hydroxylated monoclinic HfO2(001), with 7.6 bridging OH per nm², Hf atom (in C7H11HfN; bonded to N and 5 C, and to 3 O of the surface) of the adsorbed product of the step O-H* + O-Hf(C5H5)(NMe2)2* → (O)2Hf(C5H5)(NMe2)* + HNMe2 (earlier: HfCp(NMe2)3 binds at O-H and loses NMe2 as HNMe2), coverage 0.95 per nm² by HSE06 ΔSCF on r2SCAN+rVV10 geometries (remark: its lab check passed, but had no case like this; the product may have lower forms; less sure for a transition metal in a compound) => Hf 4f7/2 CLS relative to the substrate component -0.06 eV
gas-phase protolysis TaH3Cp2 + CH3OH → TaH2(CH3O)Cp2 + H2 by PW6B95-D3(BJ)//ωB97X-D3(BJ) (remark: the same calculation in ωB97M-V missed its lab check on activation energies) => ΔH‡(298 K) relative to separated reactants on the singlet surface 113.5 kJ mol⁻¹
B4 zinc oxide, pair made of nitrogen on the oxygen site and sulfur on the oxygen site (NO–SO), charge 0, spin 1/2, about Cs symmetry, nucleus: Zn with 1 N at 1.97 Å and 3 O at 2.00 Å, 1.97 Å from the atom with the most spin by DD-PBE0 on HSE06 geometries => quadrupole coupling constant of ⁶⁷Zn -10.4 MHz, Voronoi atomic spin population ρ 0.011 electrons
O vacancy with added NH near the interface of HfO2/SiO2 on Si(001) (model 2), interface 1 (SiO2 on the upper Si(001) face), 0.0 Å into the Si by TASK (remark: one site in one model; one charge is only metastable; the passivant doesn't stay bonded at the defect; the same calculation in HSE06 missed its lab check) => energy of the +1/0 charge transition level above the valence-band maximum of silicon -1.59 eV, energy of the 0/-1 charge transition level above the valence-band maximum of silicon 2.69 eV, energy of the 0/-2 charge transition level above the valence-band maximum of silicon 1.89 eV, energy of the -1/-2 charge transition level above the valence-band maximum of silicon 1.09 eV
clean GaSb (110) facet, reaction PH3(g) → PH2* + H* (dissociative adsorption; PH2 goes to the Ga atom and H to the Sb atom) at two bonded surface atoms (bare Ga and bare Sb), surface cell area 1.58 nm² by r2SCAN+rVV10 (remark: this method missed its lab check on barriers) => activation barrier from the adsorbed state 1.44 eV, transition state energy with respect to the isolated reactants 0.64 eV, backward reaction barrier 0.69 eV
reaction RuCp2* → Ru(Cp)* + (Cp)* on Ru(10-15) precovered with 1.8 (Cp) per nm², 1.69 nm² surface supercell by RPBE//rev-vdW-DF2 => TS energy vs. gas-phase reactant 0.75 eV
Ir interstitial in a-Zn2SiO4, net charge -1, Fermi energy at midgap, cell average over ground-state sites by DD-PBE0 on r2SCAN geometries (remark: not checked against measurements; a learned potential made the glass) => solution energy referenced to the isolated Ir atom -1.58 eV
(110) CoF2 surface, reaction Co(acac)* + F* + Hacac(g) → Co(acac)2* + HF(g) at a top Co atom (originally bonded to 5 F), surface unit cell of 1.25 nm² by r2SCAN+rVV10 (remark: not checked against measurements; crowded by its periodic images) => reaction energy for uptake of the ligand 0.30 eV
α-cristobalite SiO2(101) surface with 4.9 single silanol groups/nm², reaction O-Ga(NMe2)2* + NH3 → O-Ga(NH2)(NMe2)* + HNMe2 (co-reactant's ligand exchange; following O-H* + Ga(NMe2)3 → O-Ga(NMe2)2* + HNMe2; the grafted Ga is bonded to one O and one OH of the surface), 1.63 nm² surface cell by HSE06-D3(BJ)//r2SCAN+rVV10 with a ωB97M-V cluster correction (remark: not checked against measurements) => E(separated products) − E(separated reactants) 0.56 eV, E(adsorbed products before desorption) − E(separated reactants) -0.87 eV, desorption energy of the gaseous byproduct 1.42 eV
rutile tin dioxide, mercury on the tin site (HgSn), total spin moment of 1 μB in the -1 charge state and 0 μB in the -2 charge state by DD-r2SCAN => mass-weighted lattice relaxation ΔQ between the -1 and -2 charge states 1.67 amu^½ Å, largest atomic displacement between the -1 and -2 charge states 0.13 Å
hexagonal niobium diboride in P6/mmm, hexagonal, nickel hopping between interstitial positions by HSE06 on r2SCAN geometries (remark: not checked against measurements; a hybrid on so coarse a k-mesh is unreliable in a metal) => migration barrier within the (001) plane 2.49 eV
polar orthorhombic (Pca21) Hf0.5Zr0.5O2 with Al on 3.12% of the cation sites, Sc on 3.12% of the cation sites and compensating vacancies on 1.56% of the O sites, stress-free, one quasi-random Hf15Zr15AlScO63 cell, uniform polarization reversal through the tetragonal structure by LDA (remark: the same calculation in r2SCAN+rVV10 missed its lab check; real films switch at far lower fields) => intrinsic switching field from the maximum slope of the energy path, forward 9.6 MV/cm, theoretical intrinsic coercivity from the steepest slope of the polarization-reversal path, backward 8.9 MV/cm
4H polytype of SiC (P6₃mc) in which thallium occupies 1.56% of the carbon sites (7.6×10²⁰ dopants per cm³), neutral dopant in a periodic supercell, hexagonal site with 4 Si neighbors, undoped r2SCAN lattice parameters, 3m site symmetry, without SOC by LAK on r2SCAN geometries (remark: not checked against measurements; another form is close in energy, and other methods may prefer it) => doping-induced shift of the lowest level of the split conduction band edge (minority spin) -0.217 eV, spectral weight of the lowest level of the split conduction band edge (minority spin) 20 %, doping-induced shift of the second-lowest level of the split conduction band edge (minority spin) 0.008 eV, 2nd-lowest E_c sublevel spectral weight (minority spin) 9 %, ΔE on doping of the third-lowest level into which the CB edge splits, minority spin 0.065 eV, percentage spectral weight of the third-lowest split CBM level, minority-spin channel 64 %
cubic gallium arsenide, tungsten interstitial (W_i), charge +3, spin 3/2, about Td symmetry, nucleus: As with 4 Ga at 2.37 to 2.47 Å, 5.06 Å from the atom with the most spin, mean of 4 alike by HSE (remark: the isotropic part lacks core polarization; in a test radical the isotropic part was over 25% off the all-electron value) => principal HFCC A(⁷⁵As), smallest in magnitude 6.71 MHz, ⁷⁵As hyperfine principal component A_2 (ordered by magnitude) 6.71 MHz, arsenic-75 hyperfine tensor eigenvalue with the largest absolute value 13.3 MHz
tungsten diselenide, W primary knock-on atom (PKA), 2H polytype (6 Se neighbours), 150-atom box at 0 K on the r2SCAN+rVV10 lattice, knock-on velocity parallel to [-0.32 1 -0.68 -0.47], 16° from head-on at a bonded neighbour, clearing the Se atom 2.4 Å ahead by 0.7 Å, single 29.7 eV knock-on run by PBEsol on r2SCAN geometries (remark: not checked against measurements) => total formation energy of the relaxed residual defects 8.11 eV
orthorhombic dimolybdenum carbide in Pbcn, orthorhombic, yttrium diffusing by the vacancy mechanism, replacing molybdenum, paired with a molybdenum vacancy, with a < c < b by optB86b-vdW on r2SCAN geometries (remark: the same calculation in r2SCAN missed its lab check) => Q at fixed vacancy concentration 2.37 eV
SiH2(NHtBu)2 adsorbed on bare Cu2O(111), coverage 0.81 per nm², reacted: split into SiC8H21N2 (on Cu and O) and OH (with O from the surface, unbound), 1 Si-H bond opened by RPBE-D3//r2SCAN+rVV10 (remark: not checked against measurements; other products may be lower) => E_ads for reactive adsorption from the gas phase (negative if exothermic) -3.59 eV
AbC/AcB structure of antiparallel (AP) bilayer MgI2, sites labeled bottom to top, uppercase for anions and lowercase for cations by optB86b-vdW (remark: not checked against measurements; sensitive to the choice of valence shells) => interlayer spacing d (between the facing atomic planes) 3.512 Å
wurtzite GaN in P63mc, Mn on Ga's site next to interstitial F, charge +2, spin 1/2, about Cs symmetry, nucleus: F with 2 Ga at 1.91 Å and 1 N at 2.04 Å, part of the defect, 3.1 Å from the atom with the most spin by HSE (remark: may be spin-contaminated) => Voronoi atomic spin population ρ -0.056 electrons, atomic s spin population ρ_s (PAW sphere) -0.003 electrons, spin-up minus spin-down p occupation in the atom's PAW sphere -0.049 electrons
reaction of [Cd(C3H3O4)(H2O)5]⁺ with H2O in water to give [Cd(C3H2O4)(H2O)6] and H⁺, ligand, in any protonation state: malonate by ωB97M-V/SMD//B3LYP-D4 with 12 explicit outer waters (remark: this method missed its lab check; the method's mean absolute error on like measurements is 1.6 log units) => acidity constant pK_a at 25 °C 4.8, standard reaction free energy ΔG° at 25 °C 27.5 kJ mol⁻¹
amorphous oxide of Ga and Zn in the atomic ratio 2:1, O atom (bonded to 2 Ga and 1 Zn at 1.82 to 1.98 Å) (the higher in coupling of 2 such), defect-free, melt-quenched sample 8 by r²SCAN (remark: such values missed their lab check; a learned potential made the glass) => NQCC C_Q for ¹⁷O 5.99 MHz, η (EFG) 0.64
phosphorus occupying an indium lattice site near the interface of Al2O3 on In-terminated InP(001), 0.4 Å into the InP from interface 1, the upper cation-terminated (001) face of InP against Al2O3, at a site bonded to 3 O + 2 P, Fermi level at the VBM of InP, against black P and tetragonal In by r²SCAN (remark: one site in one model; includes a wider rearrangement of the stack; not checked against measurements) => E_f (q = +2) 0.87 eV
gaseous GaH2(PH3), name: dihydrido(phosphine)gallium by G0W0@ωB97X-D3(BJ)//ωB97X-D3(BJ) (remark: not checked against measurements) => binding energy of occupied level 1 counted down from the HOMO, degenerate levels counted once 6.7 eV, binding energy of occupied level 2 counted down from the HOMO, degenerate levels counted once 10.3 eV, binding energy of occupied level 3 counted down from the HOMO, degenerate levels counted once 10.7 eV, binding energy of occupied level 4 counted down from the HOMO, degenerate levels counted once 11.0 eV, binding energy of occupied level 5 counted down from the HOMO, degenerate levels counted once 11.2 eV, binding energy of occupied level 6 counted down from the HOMO, degenerate levels counted once 14.6 eV
NiI2 adsorbed on the (100) facet of NiAl with Al as the terminating layer by r2SCAN+rVV10//rev-vdW-DF2 (remark: the same calculation in rev-vdW-DF2 missed its lab check on binding energies) => ΔG of adsorption at 200 °C and a pressure of 10 Pa, harmonic adsorbate model -4.01 eV, ΔG of adsorption at 300 °C and a pressure of 10 Pa, harmonic adsorbate model -3.73 eV, ΔG of adsorption at 400 °C and a pressure of 10 Pa, harmonic adsorbate model -3.46 eV
clean Rh(111), ordered monolayer of the phosphonic acid C18H39O3P (R-PO(OH)2 → RPO3* + H2, R = octadecyl), surface density 4.02 molecules per nm², 1 in each cell by optB88-vdW on rev-vdW-DF2 geometries (remark: not checked against measurements; noisy by about 0.05 eV) => bare-substrate work function 5.45 eV
In-Ga-Zn oxide (amorphous, 2:1:3 metal atomic ratio), Ga atom (bonded to 5 O at 1.90 to 2.14 Å), defect-free, melt-quenched sample 7 by r²SCAN (remark: such values missed their lab check; a learned potential made the glass) => ⁷¹Ga quadrupole coupling C_Q (eQV_zz/h) 19.6 MHz, η (EFG) 0.61
hydroxyl-covered β-Ga2O3(010) surface bearing 5.8 terminal and 5.8 bridging OH groups nm⁻², reaction O-InCl2* + H2O → O-InCl(OH)* + HCl (co-reactant's ligand exchange; following O-H* + InCl3 → O-InCl2* + HCl; the grafted In is bonded to one O and two OH of the surface), surface cell area 1.37 nm² by RPBE//r2SCAN+rVV10 (remark: r2SCAN+rVV10 missed its lab check on barriers; the barrier may be largely the molecule's release from another site) => activation barrier from the adsorbed state 0.87 eV, transition state energy with respect to the isolated reactants 0.74 eV, energy barrier of the reverse surface reaction, from adsorbed products 0.25 eV, overall energy barrier including desorption (largest rise from any state to a later one) 0.87 eV
hydroxylated monoclinic ZrO2(-111), with 4.5 bridging OH per nm², Zr atom (in C4H12N2Zr; bonded to 2 N, and to 4 O of the surface) of the adsorbed product of the step O-H* + O-Zr(NMe2)3* → (O)2Zr(NMe2)2* + HNMe2 (earlier: Zr(NMe2)4 binds at O-H and loses NMe2 as HNMe2), coverage 0.75 per nm² by PBEsol ΔSCF on r2SCAN+rVV10 geometries (remark: not checked against measurements; the product may have lower forms; less sure for a transition metal in a compound) => core-level Zr 3d5/2 binding-energy shift relative to Zr bonded to 4 N in gaseous Zr(NMe2)4 -0.03 eV
amorphous In-Zn oxide (In:Zn = 1:5), O atom (bonded to 2 In and 2 Zn; 3.28 Å from the defect) at two interstitial H from a split H2 (charge 0; as one H on metal and a hydroxyl; the metals nearest to either H are Zn at 1.6 Å, Zn at 2.4 Å, Zn at 2.5 Å, In at 2.6 Å and In at 2.7 Å) by LAK on r2SCAN geometries (remark: such values missed their lab check; a learned potential made the glass; includes a lasting rearrangement of the glass) => NQCC C_Q for ¹⁷O -2.87 MHz
diamond cubic Si in Fd-3m, Zn on Si's site next to interstitial F, net spin 1 μB at charge 0 and 0 μB at charge -1 by HISS => mass-weighted lattice relaxation ΔQ between the 0 and -1 charge states 2.03 amu^½ Å, largest atomic displacement between the 0 and -1 charge states 0.25 Å
hexagonal molybdenum phosphide in P-6m2, hexagonal, iron on the molybdenum site (FeMo), chemical potentials bounded by the elemental phases or spontaneous vacancy formation, competing compounds not considered by optB86b-vdW on r2SCAN geometries (remark: not checked against measurements) => defect formation energy of dissolved Fe, Mo-rich chemical potentials, bulk Fe reference 1.15 eV, defect formation energy of dissolved Fe, P-rich chemical potentials, bulk Fe reference -0.22 eV
C on Hf's site near the interface of amorphous HfO2 on amorphous SiO2, 0.1 Å into the amorphous SiO2 from interface 2, at a site bonded to 7 O, Fermi level at the VBM of amorphous HfO2, against graphite and hcp Hf by HISS (remark: one site in one model; includes a wider rearrangement of the stack; not converged with the cell's size; its depth differs with its charge; a hybrid's energy for a metal is a doubtful reference; not checked against measurements) => E_f (q = +2) 5.04 eV